* WMo3Se6Te2 [P3m1], Bi substituting for Te (site 1 of 2), 1 in 6: DFT (PBE) (remark: doubtful: it includes the strain energy of another functional's geometry) substitution energy 1.31 eV
* ZnPb2SnO5 [P3m1], N substituting for O (site 2 of 5), 1 in 20: DFT-LDA (remark: doubtful: it includes the strain energy of another functional's geometry) substitution energy 3.14 eV
* monoclinic Nb1 O5 Ta1 [P2/m], vanadium incorporated on the Ta sublattice, 1/4 substitution: rSCAN (remark: doubtful: it includes the strain energy of another functional's geometry) substitution energy 2.99 eV
* orthorhombic Cu1 S3 Ta1 [Pnma], Nb incorporated on the Ta sublattice (NbTa), 1/8 substitution: r2SCAN meta-GGA substitution energy 0.08 eV
* anhydrite (calcium sulphate) [Cmcm], In incorporated on the Ca sublattice (InCa), 1/8 substitution: PET-OMat-S (machine-learned potential) substitution energy 5.97 eV
* cubic B1 La1 Rh3 [Pm-3m], C incorporated on the B sublattice (CB), 1/8 substitution: SevenNet-l3i5 (machine-learned potential) substitution energy 1.42 eV
* monoclinic S4 Si1 Sn2 [P2_1/c], Au incorporated on the Sn sublattice (AuSn) (3-fold site), 1/8 substitution: rev-vdW-DF2 substitution energy 2.36 eV
* trigonal Nb1 Re1 Si1 [P31m], As incorporated on the Si sublattice (AsSi) (6-fold site), 1/9 substitution: PET-OMAD-S (machine-learned potential) substitution energy 1.38 eV
* rhombohedral ordered ZnSn0.5Si0.5O3 [R3], Ag incorporated on the Zn sublattice (AgZn) (3-fold site), 1/8 substitution: DFT (PBE) substitution energy 3.57 eV
* chalcopyrite cadmium silicon arsenide, Cu incorporated on the Cd sublattice (CuCd), 1/8 substitution: PET-MAD-S 1.6 (machine-learned potential) substitution energy 0.59 eV
* rhombohedral ordered Ga0.5Al0.5P [R3m], Te incorporated on the P sublattice (TeP) (next to 1 Al and 3 Ga), 1/14 substitution: DFT (PBE) (remark: doubtful: it includes the strain energy of another functional's geometry) substitution energy 1.48 eV
* monoclinic ordered Ge0.5Si2.5N4 [Pm], O incorporated on the N sublattice (ON) (site 1 of 8), 1/24 substitution: DFT (PBE) (remark: doubtful: it includes the strain energy of another functional's geometry) substitution energy 0.90 eV